Relaxed structures from a DFT study of the reaction O-H* + O-Ta(NMe2)4* → (O)2Ta(NMe2)3* + HNMe2 (later ligand exchange; following O-H* + Ta(NMe2)5 → O-Ta(NMe2)4* + HNMe2; the grafted Ta is bonded to one O and one OH of the surface) on amorphous Ta2O5 with 4.7 OH per nm²

They can include metastable forms and reference structures, such as a clean host or a free molecule. Learned potentials proposed many of the starting structures, and made any amorphous part.

A slab (C6H28N3O66Ta25), relaxed in r2SCAN+rVV10 with the first 49 atoms held:
128
Lattice="11.1278 0 0 -0.443 11.4116 0 0 0 27.5" pbc="T T F"
H 3.724 9.519 6
H 2.882 7.387 6.176
O 2.842 9.295 6.318
O 2.924 6.495 6.567
H 0.595 9.244 6.573
H 1.854 0.684 7.546
O 0.745 9.534 7.479
H 6.773 5.905 7.679
O 9.882 7.999 7.74
O 7.698 6.181 7.752
O 4.599 10.291 7.785
O 2.536 0.328 8.125
O 4.84 5.154 8.054
Ta 2.679 9.712 8.248
Ta 3.183 6.081 8.387
O 7.596 0.341 8.471
O 9.711 10.951 8.577
H 5.228 4.593 8.747
O 1.61 5.16 8.701
O 10.525 2.332 8.774
O 10.202 5.142 8.752
Ta 9.133 6.652 8.841
O 3.209 7.957 8.753
Ta 5.841 0.005 9.033
O 1.934 2.64 8.963
Ta 10.502 9.309 9.037
O 4.866 1.625 9.154
Ta 9.224 1.087 9.33
Ta 0.371 3.85 9.551
O 7.918 2.576 9.663
O 1.227 9.525 9.707
Ta 3.028 1.444 9.814
O 8.508 8.423 9.819
O 3.427 10.754 9.916
O -0.254 7.551 10.129
O 3.652 5.793 10.381
O 8.093 5.995 10.474
O 5.946 4.169 10.618
O 5.814 10.594 10.649
Ta 7.89 4.029 10.814
O 9.86 3.814 10.904
O 9.649 0.663 11.041
O 5.704 8.032 10.97
O 10.435 9.963 11.014
O 1.763 1.004 11.234
O 3.557 2.826 11.165
O 1.224 3.877 11.188
Ta 7.494 7.897 11.373
O 2.809 8.551 11.393
Ta 0.812 8.422 11.545
Ta 4.325 4.615 11.552
Ta 4.378 9.515 11.612
Ta -0.207 11.396 12.217
O 1.23 6.756 12.41
O 7.708 9.384 12.476
O 3.783 11.197 12.531
O -0.035 2.021 12.564
O 8.012 3.5 12.586
Ta 1.963 2.707 12.714
O 10.216 8.088 12.712
O 0.989 9.977 12.725
O 2.915 4.596 12.947
O 5.357 5.548 12.872
Ta 10.043 3.578 12.968
O 9.975 5.417 12.985
O 7.706 6.802 12.991
O 4.82 8.984 13.353
O 3.58 2.287 13.678
O 9.686 11.106 13.674
O 1.639 0.869 13.782
O 0.794 3.903 13.852
Ta 1.721 5.815 14.025
Ta 3.492 0.377 14.104
Ta 9.644 7.003 14.063
Ta 8.198 10.15 14.205
O 6.57 11.172 14.19
Ta 6.475 5.97 14.314
O 3.015 7.16 14.269
O 9.399 3.168 14.746
O 0.13 6.639 14.93
O 8.658 8.463 14.953
O 2.861 10.05 14.977
Ta 3.988 8.528 15.124
O 6.255 4.298 15.229
O 8.318 5.678 15.163
O 5.65 7.254 15.26
O 4.795 0.78 15.525
Ta 7.979 3.752 15.832
O 2.358 5.233 15.806
Ta 6.551 0.271 15.998
H 10.978 1.511 16.119
O 8.102 10.83 16.072
O 7.318 2.025 16.16
H 2.018 4.433 16.213
O 5.322 9.727 16.218
H 10.588 11.159 16.157
C 0.054 0.643 16.758
H 3.074 6.924 16.84
O 3.403 7.838 16.819
H 1.111 0.67 17.054
H 10.491 7.922 17.126
H 5.426 9.396 17.115
H 8.029 7.373 17.314
O 8.502 4.202 17.601
H 8.758 5.097 17.843
O 6.479 11.355 17.879
N 10.346 0.644 17.961
C 10.392 8.533 18.031
H -0.04 9.368 17.952
Ta 8.358 10.843 18.113
N 9.031 9.008 18.202
H 10.628 2.703 18.318
C 8.058 7.932 18.259
H 7.05 8.321 18.444
C 10.716 1.742 18.839
H 10.696 7.917 18.889
H 8.286 7.247 19.088
H 0.629 1.631 19.168
H 10.069 1.768 19.713
H 6.828 0.99 19.938
N 8.083 11.185 20.064
H 9.728 9.984 20.605
C 7.535 0.631 20.683
C 8.985 10.637 21.063
H 8.009 1.495 21.169
H 6.983 0.086 21.46
H 9.961 0.028 21.592
H 8.431 10.061 21.817

A slab (C6H28N3O66Ta25), relaxed in r2SCAN+rVV10 with the first 49 atoms held:
128
Lattice="11.1278 0 0 -0.443 11.4116 0 0 0 27.5" pbc="T T F"
H 3.724 9.519 6
H 2.882 7.387 6.176
O 2.842 9.295 6.318
O 2.924 6.495 6.567
H 0.595 9.244 6.573
H 1.854 0.684 7.546
O 0.745 9.534 7.479
H 6.773 5.905 7.679
O 9.882 7.999 7.74
O 7.698 6.181 7.752
O 4.599 10.292 7.785
O 2.536 0.328 8.125
O 4.84 5.154 8.054
Ta 2.679 9.712 8.248
Ta 3.183 6.081 8.387
O 7.596 0.341 8.471
O 9.711 10.951 8.577
H 5.228 4.592 8.747
O 1.61 5.16 8.701
O 10.525 2.332 8.774
O 10.202 5.142 8.752
Ta 9.133 6.652 8.841
O 3.209 7.957 8.753
Ta 5.841 0.005 9.033
O 1.934 2.64 8.963
Ta 10.502 9.309 9.037
O 4.866 1.625 9.154
Ta 9.224 1.087 9.33
Ta 0.372 3.85 9.551
O 7.918 2.576 9.663
O 1.227 9.526 9.707
Ta 3.028 1.444 9.814
O 8.508 8.423 9.819
O 3.427 10.754 9.916
O -0.254 7.551 10.128
O 3.652 5.792 10.381
O 8.093 5.994 10.474
O 5.946 4.169 10.618
O 5.814 10.594 10.649
Ta 7.89 4.029 10.814
O 9.86 3.814 10.904
O 9.649 0.663 11.041
O 5.704 8.032 10.97
O 10.435 9.963 11.014
O 1.763 1.004 11.234
O 3.557 2.826 11.165
O 1.224 3.877 11.188
Ta 7.494 7.897 11.373
O 2.809 8.551 11.393
Ta 4.326 4.61 11.551
Ta 0.808 8.417 11.55
Ta 4.374 9.512 11.619
Ta -0.189 11.405 12.194
O 1.225 6.767 12.411
O -0.047 2.025 12.55
O 7.707 9.416 12.459
O 3.762 11.208 12.514
O 8.004 3.513 12.584
Ta 1.938 2.74 12.728
O 10.196 8.098 12.717
O 1.001 9.985 12.721
O 5.373 5.513 12.884
Ta 10.046 3.585 12.974
O 2.915 4.623 12.958
O 9.958 5.428 12.975
O 7.688 6.824 12.995
O 4.817 9.004 13.359
O 3.555 2.303 13.68
O 9.736 11.093 13.692
O 1.614 0.879 13.779
O 0.776 3.922 13.845
Ta 1.81 5.899 14.047
Ta 3.458 0.384 14.076
Ta 9.654 6.987 14.072
Ta 8.239 10.145 14.145
O 6.714 11.338 14.147
Ta 6.497 5.938 14.323
O 3.042 7.228 14.318
O 9.365 3.114 14.726
O 0.15 6.673 14.923
O 8.655 8.475 14.947
O 2.891 10.103 15.024
O 6.273 4.243 15.225
O 8.327 5.659 15.157
Ta 4.114 8.638 15.228
O 5.67 7.229 15.266
O 4.814 0.851 15.46
Ta 7.968 3.662 15.85
O 2.334 5.227 15.831
H 0.183 9.546 15.789
Ta 6.503 0.213 15.906
O 5.392 9.824 16.086
O 8.111 10.791 16.101
H 1.938 4.435 16.202
O 7.346 1.969 16.332
H -0.392 11.128 16.346
C -0.004 10.162 16.677
H 3.038 6.983 16.817
O 3.423 7.875 16.85
H 7.341 8.03 17.011
H -0.158 7.582 17.174
H 0.965 10.321 17.165
O 8.568 4.255 17.565
H 8.965 5.132 17.594
N 10.196 9.496 17.592
C 10.738 8.222 18.034
Ta 8.466 10.338 17.953
O 6.437 11.301 17.958
H 6.007 7.812 18.144
C 7.099 7.836 18.062
H 7.489 6.842 18.317
H 5.8 10.667 18.302
H 0.552 8.373 18.578
H 10.029 7.719 18.692
N 7.688 8.85 18.931
H 7.846 1.556 19.092
N 9.558 0.316 19.186
H 9.385 2.422 19.157
H 0.328 1.234 19.338
C 8.841 1.548 19.525
H -0.111 10.877 19.517
C 10.906 0.374 19.741
C 7.479 8.612 20.342
H 8.758 1.634 20.616
H 7.936 7.661 20.644
H 6.409 8.549 20.573
H 10.856 0.497 20.83
H 7.92 9.415 20.932

A slab (C6H28N3O66Ta25), relaxed in r2SCAN+rVV10 with the first 49 atoms held:
128
Lattice="11.1278 0 0 -0.443 11.4116 0 0 0 27.5" pbc="T T F"
H 3.724 9.519 6
H 2.882 7.387 6.176
O 2.842 9.295 6.318
O 2.924 6.495 6.567
H 0.595 9.244 6.573
H 1.854 0.684 7.546
O 0.745 9.534 7.479
H 6.773 5.905 7.679
O 9.882 7.999 7.74
O 7.698 6.181 7.752
O 4.599 10.291 7.785
O 2.536 0.328 8.125
O 4.84 5.154 8.054
Ta 2.679 9.712 8.248
Ta 3.183 6.081 8.387
O 7.596 0.341 8.471
O 9.711 10.951 8.577
H 5.228 4.593 8.747
O 1.61 5.16 8.701
O 10.525 2.332 8.774
O 10.202 5.142 8.752
Ta 9.133 6.652 8.841
O 3.209 7.957 8.753
Ta 5.841 0.005 9.033
O 1.934 2.64 8.963
Ta 10.502 9.309 9.037
O 4.866 1.625 9.154
Ta 9.224 1.087 9.33
Ta 0.371 3.85 9.551
O 7.918 2.576 9.663
O 1.227 9.525 9.707
Ta 3.028 1.444 9.814
O 8.508 8.423 9.819
O 3.427 10.754 9.916
O -0.254 7.551 10.129
O 3.652 5.793 10.381
O 8.093 5.995 10.474
O 5.946 4.169 10.618
O 5.814 10.594 10.649
Ta 7.89 4.029 10.814
O 9.86 3.814 10.904
O 9.649 0.663 11.041
O 5.704 8.032 10.97
O 10.435 9.963 11.014
O 1.763 1.004 11.234
O 3.557 2.826 11.165
O 1.224 3.877 11.188
Ta 7.494 7.897 11.373
O 2.809 8.551 11.393
Ta 0.811 8.418 11.548
Ta 4.328 4.614 11.551
Ta 4.374 9.512 11.624
Ta -0.193 11.405 12.199
O 1.231 6.767 12.408
O -0.053 2.024 12.549
O 7.708 9.42 12.454
O 3.756 11.206 12.514
O 8.004 3.508 12.584
Ta 1.937 2.738 12.724
O 10.202 8.102 12.714
O 1.005 9.99 12.717
O 5.364 5.546 12.874
Ta 10.046 3.584 12.978
O 2.919 4.619 12.958
O 9.953 5.428 12.959
O 7.691 6.828 12.99
O 4.816 9.012 13.368
O 3.547 2.296 13.679
O 9.741 11.084 13.71
O 1.602 0.881 13.781
O 0.776 3.923 13.842
Ta 1.819 5.899 14.043
Ta 3.444 0.376 14.075
Ta 9.662 6.981 14.06
Ta 8.243 10.124 14.142
O 6.733 11.333 14.165
Ta 6.485 5.969 14.319
O 3.048 7.232 14.318
O 9.373 3.133 14.738
O 0.155 6.657 14.913
O 8.663 8.457 14.935
O 2.883 10.102 15.033
O 8.316 5.662 15.144
O 6.245 4.269 15.201
Ta 4.109 8.638 15.245
O 5.674 7.256 15.277
O 4.799 0.851 15.452
Ta 7.94 3.694 15.825
O 2.343 5.228 15.829
Ta 6.479 0.203 15.911
H 0.202 9.037 16.048
O 5.381 9.833 16.126
O 8.077 10.707 16.127
H 1.934 4.444 16.203
O 7.322 1.992 16.272
H 10.183 1.341 16.638
H -0.038 10.679 16.641
H 3.025 6.969 16.812
O 3.403 7.864 16.845
C 0.061 9.637 16.954
H 10.277 7.193 17.076
O 8.465 4.26 17.576
H 0.975 9.538 17.552
H 0.486 1.443 17.68
C 10.52 1.53 17.659
H 8.729 5.183 17.661
N 10.013 9.188 17.7
H 10.246 2.556 17.924
O 6.918 0.042 17.953
C 10.101 7.769 17.991
Ta 8.502 10.433 17.965
H 7.04 0.921 18.329
H 5.849 8.99 18.26
H 9.181 7.421 18.463
N 9.915 0.591 18.601
H -0.181 7.561 18.66
C 6.318 8.722 19.206
H 6.371 7.629 19.268
N 7.649 9.299 19.313
C 10.357 0.815 19.963
H 5.677 9.081 20.02
H 0.312 0.664 20.056
H 10.13 1.842 20.271
C 8.345 8.915 20.527
H 9.385 9.25 20.505
H 8.353 7.824 20.646
H 9.851 0.141 20.655
H 7.859 9.344 21.412
